Computed values

melt-quenched amorphous Si–Se (42 at.% Si and 58 at.% Se) by r2SCAN+rVV10 (remark: a learned potential made the glass) → mass density 3.137 g/cc, elastic modulus (E) 18.7 GPa, average coordination number Z 2.85, bond length averaged over all bonds 2.307 Å, formation energy -0.328 eV per atom
melt-quenched amorphous Si-Al-O-N (cation ratio Si:Al = 89:11, N/(N+O) = 0.56) by r2SCAN+rVV10 (remark: a learned potential made the glass) → mass density 2.861 g/cc, elastic modulus (E) 180 GPa, average coordination number of the cations 4.01, bond length averaged over all bonds 1.716 Å, formation energy -1.83 eV per atom
melt-quenched amorphous Si-B-O-N (cation ratio Si:B = 79:21, N/(N+O) = 0.45) by r2SCAN+rVV10 (remark: a learned potential made the glass) → mass density 2.555 g/cc, elastic modulus (E) 127 GPa, average coordination number of the cations 3.78, bond length averaged over all bonds 1.640 Å, formation energy -1.93 eV per atom
a-Fe–Ni–B (42 at.% Fe, 23 at.% Ni and 35 at.% B) by DFT (r2SCAN) (remark: a learned potential made the glass) → mass density 7.318 g/cc, average coordination number Z 11.8, bond length averaged over all bonds 2.357 Å, formation energy -0.0659 eV per atom
melt-quenched amorphous As–Sb–Te–Se (25 at.% As, 5 at.% Sb, 45 at.% Te and 25 at.% Se) by r2SCAN+rVV10 (remark: a learned potential made the glass) → mass density 5.185 g/cc, elastic modulus (E) 17.0 GPa, average coordination number Z 2.37, bond length averaged over all bonds 2.623 Å, formation energy 0.0463 eV per atom
amorphous W40Ni30P20B10 by DFT (r2SCAN) (remark: a learned potential made the glass) → mass density 12.65 g/cc, average coordination number Z 11.3, bond length averaged over all bonds 2.595 Å, formation energy -0.0564 eV per atom
amorphous Si37Y36Al27 oxide by a learned potential → mass density 3.573 g/cc, atomic density (N) 75.36 atoms/nm³, average coordination number of the cations 5.026
melt-quenched amorphous Ge–Se–S (17 at.% Ge, 55 at.% Se and 28 at.% S) by r2SCAN+rVV10 (remark: a learned potential made the glass) → mass density 3.589 g/cc, elastic modulus (E) 11.1 GPa, average coordination number Z 2.34, bond length averaged over all bonds 2.302 Å, formation energy -0.0777 eV per atom
melt-quenched amorphous TaZrYHfOx (Ta:Zr:Y:Hf = 32:31:19:18) by r2SCAN+rVV10 (remark: a learned potential made the glass) → mass density 7.081 g/cc, elastic modulus (E) 126 GPa, average coordination number of the cations 6.35, bond length averaged over all bonds 2.122 Å, formation energy -3.51 eV per atom
melt-quenched amorphous HfLuOx (Hf:Lu = 58:42) by r2SCAN+rVV10 (remark: a learned potential made the glass) → mass density 9.455 g/cc, elastic modulus (E) 142 GPa, average coordination number of the cations 6.32, bond length averaged over all bonds 2.163 Å, formation energy -3.76 eV per atom
melt-quenched amorphous Ge–Sb–S (35 at.% Ge, 15 at.% Sb and 50 at.% S) by r2SCAN+rVV10 (remark: a learned potential made the glass) → mass density 3.842 g/cc, elastic modulus (E) 27.9 GPa, average coordination number Z 2.85, bond length averaged over all bonds 2.400 Å, formation energy -0.166 eV per atom
a-Ca–Ti (68 at.% Ca and 32 at.% Ti) by DFT (r2SCAN) (remark: a learned potential made the glass) → mass density 2.017 g/cc, average coordination number Z 12.2, bond length averaged over all bonds 3.621 Å, formation energy 0.224 eV per atom
a-W–Co–B (58 at.% W, 5 at.% Co and 37 at.% B) by DFT (r2SCAN) (remark: a learned potential made the glass) → mass density 15.59 g/cc, average coordination number Z 11.5, bond length averaged over all bonds 2.581 Å, formation energy 0.0422 eV per atom
melt-quenched amorphous HfAlZrTaOx (Hf:Al:Zr:Ta = 40:30:16:14) by r2SCAN+rVV10 (remark: a learned potential made the glass) → mass density 7.084 g/cc, elastic modulus (E) 144 GPa, average coordination number of the cations 5.82, bond length averaged over all bonds 2.022 Å, formation energy -3.46 eV per atom
melt-quenched amorphous Ge–Sb–Te–Se (11 at.% Ge, 25 at.% Sb, 39 at.% Te and 25 at.% Se) by r2SCAN+rVV10 (remark: a learned potential made the glass) → mass density 5.405 g/cc, elastic modulus (E) 20.0 GPa, average coordination number Z 2.63, bond length averaged over all bonds 2.711 Å, formation energy -0.0631 eV per atom
melt-quenched amorphous SiBAlZrOx (Si:B:Al:Zr = 57:19:12:12) by r2SCAN+rVV10 (remark: a learned potential made the glass) → mass density 2.599 g/cc, elastic modulus (E) 64.7 GPa, average coordination number of the cations 3.99, bond length averaged over all bonds 1.670 Å, formation energy -2.97 eV per atom